Calculated properties

DFT (PBE) run on NaLiS₃ (sodium lithium sulfide) (Cmc2₁) (remark: doubtful: it includes the strain energy of another functional's geometry) finished: E_mix (ref. Na₂S₃ and Li₂S₃, both Cmc21) = -12.61 meV per atom